DFT results

Task: estimate the PBEsol+U result for Ca₂O₆SnTi in I4/m (remark: doubtful: it includes the strain energy of another functional's geometry).
Answer: energy of mixing ΔE_mix (reference states: CaTiO₃ and CaSnO₃, both in space group I4/mcm) 4.426 meV/atom